{"compound": "2H-tungsten ditelluride", "method": "PET-MAD-S 1.6 (machine-learned potential)", "remark": "doubtful: it includes the strain energy of another functional's geometry", "E_f [eV per atom]": -0.07, "lab value": "WTe2 (Pmn21): formation enthalpy -38 kJ/mol (single crystal, 298.15 K, fluorine combustion calorimetry)"}
{"compound": "ScLuAl2Se6", "space_group": "P21/c", "method": "SevenNet-0 (machine-learned potential)", "E_f [eV per atom]": -1.17}
{"compound": "Sn2VMoSe8", "space_group": "Pm, no. 6", "method": "rev-vdW-DF2", "E_f [eV per atom]": -0.44}
{"compound": "VNbSi4", "space_group": "C2/m", "method": "DFT (PBEsol)", "E_f [eV per atom]": -0.52}
{"compound": "AlAg2Co", "space_group": "P3m1, no. 156", "system": "spins ferromagnetic", "method": "DFT (r2SCAN)", "remark": "doubtful: it includes the strain energy of another functional's geometry", "E_f [eV per atom]": 0.07}
{"compound": "Sn3Ge3As8", "space_group": "R3", "method": "SevenNet-l3i5 (machine-learned potential)", "E_f [eV per atom]": 0.13}
{"compound": "MgScTe2I", "space_group": "I-4m2", "method": "DFT (PBEsol)", "E_f [eV per atom]": -0.88}
{"compound": "GaAlHgSe4", "space_group": "I-4, no. 82", "method": "PBEsol+D3", "remark": "doubtful: it includes the strain energy of another functional's geometry", "E_f [eV per atom]": -0.58}
{"compound": "CuLuSrS3", "space_group": "Cmcm, no. 63", "method": "DFT (PBE)", "remark": "doubtful: it includes the strain energy of another functional's geometry", "E_f [eV per atom]": -1.68}
{"compound": "LaYTa2O8", "space_group": "C2", "method": "DFT (PBE)", "E_f [eV per atom]": -3.23}
{"compound": "Bi2P2Se3", "space_group": "R-3m, no. 166", "method": "RPBE", "E_f [eV per atom]": 0.16}
{"compound": "ordered LuGa0.5Al0.5O3", "space_group": "R3, no. 146", "method": "MACE-MPA-0 (machine-learned potential)", "E_f [eV per atom]": -3.16}
{"compound": "Mn2AlB2 MAB phase", "space_group": "Cmmm", "system": "spins ferromagnetic", "method": "DFT (PBE)", "E_f [eV per atom]": -0.48}
{"compound": "MnCr3NbTa", "space_group": "R3m, no. 160", "method": "MACE-MPA-0 (machine-learned potential)", "E_f [eV per atom]": -0.12}
{"compound": "VCsF5", "space_group": "Pmc21, no. 26", "method": "PBE+U", "E_f [eV per atom]": -3.18}
{"compound": "SnVS4", "space_group": "P2/m, no. 10", "method": "DFT (PBE)", "remark": "not the ground state; doubtful: it includes the strain energy of another functional's geometry", "E_f [eV per atom]": -0.52}
{"compound": "Mg2PTe2", "space_group": "P63/mmc, no. 194", "method": "PBE+D3(BJ)", "E_f [eV per atom]": -0.27}
{"compound": "NaLiTa2O6", "space_group": "R32", "method": "DFT (PBEsol)", "E_f [eV per atom]": -2.73}
{"compound": "BaMn3Sn6", "space_group": "Cmcm", "method": "DFT (PBE)", "E_f [eV per atom]": -0.12}
{"compound": "CaCoSn2O6", "space_group": "C2/c", "method": "PBE+U", "E_f [eV per atom]": -2.16}
{"compound": "KCsSe", "space_group": "F-43m, no. 216", "method": "DFT (LDA)", "E_f [eV per atom]": -1.10}
{"compound": "polar orthorhombic zirconium dioxide", "method": "optB86b-vdW", "remark": "doubtful: it includes the strain energy of another functional's geometry", "E_f [eV per atom]": -3.69, "lab value": "ZrO2 (monoclinic, P21/c): formation enthalpy -258.1 kcal/mol"}
{"compound": "GaB7N7P", "space_group": "Imm2, no. 44", "method": "MACE-MPA-0 (machine-learned potential)", "remark": "doubtful: it includes the strain energy of another functional's geometry", "E_f [eV per atom]": -0.37}
{"compound": "MoW2Si6", "space_group": "C222, no. 21", "method": "PET-OMAD-S+D3(BJ) (machine-learned potential)", "E_f [eV per atom]": -0.57}